DFT results

crystal  symmetry  method  DOS at EF [per eV per atom]
In2O5Ru  P-3c1  r²SCAN  0.079
Cu3N3Nb2S  P1  r2SCAN+rVV10  0.31
Mn2S4V  Cmmm  r2SCAN+rVV10  0.189
P2Ru2S  P21  r2SCAN+rVV10  0.11